First-principles data

| formula | space group | system | functional | remark | result | expt. |
|---|---|---|---|---|---|---|
| zinc-blende indium monoantimonide(110) surface | F$\bar{4}$3m, cubic | 14.1 Å film | PBE | - | surface formation energy 0.36 J/m2 | - |
| Zr$_{2}$Ir | I4/mcm, tetragonal | - | PET-OMAD-S (machine-learned potential) | - | formation energy from the elements -0.66 eV/atom | - |
| ordered CdTe$_{0.75}$Se$_{0.25}$ | P$\bar{4}$3m, cubic | - | PET-OMAD-S (machine-learned potential) | - | highest Γ-point phonon frequency of the simulation cell 164.4 cm^-1; alloy formation enthalpy from the F$\bar{4}$3m parent compounds CdTe and CdSe 10.43 meV atom⁻¹ | - |
| ordered HgS$_{0.5}$Te$_{0.5}$ | R3m, rhombohedral | - | AM05 | - | density of electronic states g(E) within roughly 0.2 eV on either side of the Fermi level 0.046 states/eV per atom | - |
| rhombohedral bismuth iron oxide | - | - | PBEsol | not the ground state | magnetization M 0.74 μ_B/atom | BiFeO3 (perovskite): saturation moment per atom 0.01 μB (in a saturating field, 5 K, weak ferromagnetism of canted antiferromagnet, epitaxial film, SQUID magnetometry) |
| hcp Au | P63/mmc | (0001) surface, 7.3 Å film | PBEsol | - | mean nearest-neighbour distance 2.877 Å; distance between the top and bottom atomic planes of the slab 4.817 Å; smallest interatomic separation 2.877 Å | - |
| ZrNbB4 | Immm | - | PET-OMat-S (machine-learned potential) | - | formation energy from the elements -0.86 eV/atom | - |
| MgCu4Sn | F-43m | - | PBE | - | density of electronic states g(E) within roughly 0.4 eV on either side of the Fermi level 0.191 states/eV per atom | - |
| Cd2InGa3O8 | R-3m | N substituting for O (next to 1 Cd and 3 Ga), 1 in 16 | PBEsol | - | energy of substitution 4.87 eV | - |
| Cd$_{8}$Zn$_{3}$HgS$_{2}$Se$_{10}$ | P1, triclinic | - | PBE | - | formation energy from the elements -0.61 eV/atom | - |
| ordered In$_{0.5}$Ga$_{0.5}$S$_{0.5}$Se$_{0.5}$ | R3m, rhombohedral | - | PBE+D4 | - | hole effective mass (harmonic mean over directions) 0.275 m_0 | - |
| KAgO$_{2}$ | Cmcm, orthorhombic | Sr dopant on a K site (Sr$_{\mathrm{K}}$), 12.5% Sr | r²SCAN | - | length of lattice vector a 4.133 Å; b lattice parameter 12.01 Å; c 5.945 Å; doped-site bond distance d$_{avg}$, averaged over the 6 nearest neighbours 2.564 Å; lattice volume change on a per-atom basis -1.085 % | - |
| ordered Al$_{0.5}$Ga$_{0.5}$N | P3m1, trigonal | neutral interstitial H atom (H$_{\mathrm{i}}$), 36-atom cell, from the pure elements | LDA | - | defect formation enthalpy ΔH$_{f}$ 3.09 eV | - |
| NaAlSi | P4/nmm, tetragonal | Ga dopant on a Si site (Ga$_{\mathrm{Si}}$), 1 in 8 | PBEsol | - | energy of substitution 0.21 eV | - |
| HfTi3 | Pmmm | - | PBE | - | formation energy from the elements 0.08 eV/atom | - |
| ordered Si$_{0.25}$Ge$_{0.75}$ | P$\bar{4}$m2, tetragonal | - | PBEsol | - | Debye temperature (elastic) 395.4 K | - |